First-principles data

Within r2SCAN+rVV10, Ag4I3Br (space group I-42m) is found to have a hole mass (in the ab plane) of 0.92 m_e and a hole mass (along c) of 0.93 m_e.
Rh2Ni9Co (space group P4/mmm, #123) was studied in DFT-r2SCAN, where its log moment slope with log volume equals 0.85 and its hydrostatic bulk modulus equals 218 GPa.
KIn(SeO4)2 (space group R-3) was studied in DFT-r2SCAN, where its hole mass (in the ab plane) equals 7.4 m_e and its hole mass (along c) equals 3.7 m_e.
Within DFT-r2SCAN, CoSc2YLa (space group P4/mmm, #123) is found to have an elastic constant (C11) of 99.7 GPa, an elastic constant (C12) of 38.5 GPa, an elastic constant (C13) of 35.5 GPa, an elastic constant (C33) of 107 GPa, an elastic constant (C44) of 31.3 GPa and an elastic constant (C66) of 35.8 GPa.
NaAg2ICl6 (space group P1) was studied in r2SCAN+rVV10, where its field gradient Vzz (Na) equals -1.23 ×10²¹ V/m², its field gradient's asymmetry (Na) equals 0.48, its quadrupole coupling size (Na) equals 3.10 MHz, its highest NQR line (Na) equals 1.61 MHz, its field gradient Vzz (I) equals -171 ×10²¹ V/m² and its field gradient's asymmetry (I) equals 0.08.
Within DFT-r2SCAN, AgPt4Pd7 (space group P-3m1, #164) is found to have a magnetisation of 0.21 T and a spin polarisation at Fermi level of -31 %.
Within r2SCAN+rVV10 shifted to the HSE06 gap, C6H4LiNO3 (space group C2/c, #15) is found to have a refractive index at long wavelengths of 1.79, an electronic permittivity of 3.22, a refractive index at 589 nm of 1.87, a birefringence at long wavelengths of 0.511, a birefringence at 589 nm of 0.616 and a Abbe number of 14.
Within DFT-r2SCAN, Hf6ON2 (space group P-31m, #162) is found to have an elastic constant (C11) of 339 GPa, an elastic constant (C12) of 116 GPa, an elastic constant (C13) of 110 GPa, an elastic constant (C33) of 351 GPa, an elastic constant (C44) of 107 GPa and an elastic constant (C15) of -12.1 GPa.
Within DFT-r2SCAN, SmP5O14 (space group P21/c, #14) is found to have a distance to the next valence band of 0.00 eV.
Sn2InScCl8 (space group P-1, #2) was studied in r2SCAN+rVV10, where its quadrupole coupling size (In) equals 84.3 MHz, its highest NQR line (In) equals 14.0 MHz, its field gradient Vzz (Sn) equals -14.0 ×10²¹ V/m² and its field gradient's asymmetry (Sn) equals 0.38.
Within r2SCAN+rVV10, U3Tl2CsSe8 (space group Cm, #8) is found to have a volume of 35.8 Å³/atom.
Within r2SCAN shifted to the HSE06 gap, ThLi2K2O4 (space group C2/m, #12) is found to have an onset of direct absorption at 1 per μm of 5.63 eV, a computed onset above band gap of 0.54 eV, an onset of direct absorption at 10 per μm of 6.45 eV, a direct absorption at 589 nm of 0.00 per μm and an efficiency of an ideal solar cell 0.5 μm thick by direct absorption of 0.0 %.
Within r2SCAN+rVV10, Ba6AsS2I3 (space group C2/m, #12) is found to have a states at Fermi level with spin-orbit coupling of 0.41 per eV per atom.
Sn5GaMn6Hf (space group P-6m2, #187) was studied in DFT-r2SCAN, where its field gradient Vzz (Hf) equals 3.54 ×10²¹ V/m², its field gradient's asymmetry (Hf) equals 0.20, its quadrupole coupling size (Hf) equals 288 MHz, its highest NQR line (Hf) equals 61.5 MHz, its field gradient Vzz (Mn) equals -4.11 ×10²¹ V/m² and its field gradient's asymmetry (Mn) equals 0.57.
PdBaSb (space group I41md, #109) was studied in r2SCAN+rVV10, where its electrons per atom (filled shells, Sb 5p) equals 4.2 and its band centre from the Fermi level (filled shells, Sb 5p) equals -2.18 eV.
Within DFT-r2SCAN, Cr2Sc2Ge2C (space group I4/mmm, #139) is found to have a resistivity times mean free path along worst axis of 37.7 ×10⁻¹⁶ Ω m².
SnHgAg2Se2S2 (space group Fmm2, #42) was studied in r2SCAN+rVV10, where its reflectance (450 nm) equals 23 %, its reflectance (550 nm) equals 26 %, its reflectance (633 nm) equals 26 % and its reflectance (650 nm) equals 27 %.
IrK2Cl4F2 (space group C2/m, #12) was studied in DFT-HSE06, where its computed least direct gap equals 1.76 eV.
AgNa2Br2Cl (space group I4/mmm, #139) was studied in r2SCAN+rVV10, where its electron mass (in the ab plane) equals 0.37 m_e and its electron mass (along c) equals 0.33 m_e.
Rb4O6 (space group P1, #1) was studied in DFT-r2SCAN, where its electrons per atom (filled shells, Rb 4p) equals 6.0, its band centre from the Fermi level (filled shells, Rb 4p) equals -11.11 eV, its electrons per atom (filled shells, O 2p) equals 4.4 and its band centre from the Fermi level (filled shells, O 2p) equals -4.05 eV.
Within DFT-r2SCAN, AuRh4Mg5 (space group P4/mmm, #123) is found to have a permittivity at 633 nm (ε1) of -9.1 and a permittivity at 633 nm (ε2) of 15.
Ca8CuZn2 (space group C2/m) was studied in DFT-r2SCAN, where its energy of formation equals -0.06 eV/atom.
Ga2Ni2Y (space group I4/mmm, #139) was studied in DFT-r2SCAN, where its field gradient Vzz (Ga) equals 3.20 ×10²¹ V/m², its field gradient's asymmetry (Ga) equals 0.00, its quadrupole coupling size (Ga) equals 13.3 MHz and its highest NQR line (Ga) equals 6.63 MHz.
Within r2SCAN with spin–orbit coupling, Zr2TiV (space group Fm-3m) is found to have an orbital moments (spins along a, Zr) of -0.006 μB, an orbital moments (spins along a, Ti) of -0.024 μB and an orbital moments (spins along a, V) of -0.036 μB.
Within r2SCAN+rVV10, PdHg2Tl2Cl8 (space group C2/m, #12) is found to have a mean Bader basin volume (Tl) of 29.2 Å³, a mean Bader basin volume (Hg) of 22.2 Å³, a mean Bader basin volume (Pd) of 17.8 Å³ and a mean Bader basin volume (Cl) of 27.3 Å³.
SnRh3Na3O8 (space group R-3m, #166) was studied in DFT-r2SCAN, where its electron mass (in the ab plane) equals 0.76 m_e and its electron mass (along c) equals 1.4 m_e.
GaAgI3Br (space group P1, #1) was studied in r2SCAN+rVV10, where its electrons per atom (filled shells, Ag 4d) equals 9.9, its band centre from the valence band top (filled shells, Ag 4d) equals -2.46 eV, its electrons per atom (filled shells, Ga 4s) equals 1.1, its band centre from the valence band top (filled shells, Ga 4s) equals -7.09 eV, its electrons per atom (filled shells, Ga 4p) equals 1.8 and its electrons per atom (filled shells, I 5p) equals 5.2.
Pb2CuO2H2Cl3 (space group I41/acd, #142) was studied in r2SCAN+rVV10, where its mean electron mass equals 0.81 m_e.
Within r2SCAN+rVV10, KRbTeSe4 (space group Cm, #8) is found to have a hole mass (along b) of 0.39 m_e, a hole mass (at 10° from the normal to the ab plane) of 0.63 m_e and a hole mass (at 10° from a) of 1.5 m_e.
HfBaSi2O7 (space group C2, #5) was studied in DFT-r2SCAN, where its elastic constant (C46) equals 27.4 GPa.
Within DFT-r2SCAN, Ga2ZnPt2Sr (space group P-3m1, #164) is found to have an energy of formation of -0.78 eV/atom.
Within DFT-r2SCAN, Pr4O4(PO4)Cl (space group Pmn21) is found to have an electrons per atom (filled shells, Pr 5d) of 1.2, a band centre from the valence band top (filled shells, Pr 5d) of -1.89 eV, an electrons per atom (filled shells, P 3p) of 1.1, a band centre from the valence band top (filled shells, P 3p) of -5.18 eV, an electrons per atom (filled shells, O 2p) of 4.9 and a band centre from the valence band top (filled shells, O 2p) of -1.81 eV.